Computed values

r²SCAN+rVV10 predicts that tetragonal LaBiO<sub>2</sub>Te (P4/nmm) has a net magnetic moment μ of 0.0 Bohr magnetons per atom.

PBEsol gives cubic Os<sub>2</sub>AlSi (Fm-3m) a net magnetic moment μ of 0.0 Bohr magnetons per atom.

r²SCAN+rVV10 gives tetragonal K<sub>2</sub>GeSiSe<sub>4</sub> (I-42m) a net magnetic moment μ of 0.0 Bohr magnetons per atom.

PBE gives rhombohedral SnNbS<sub>2</sub> (R-3m) a net magnetic moment μ of 0.0 Bohr magnetons per atom.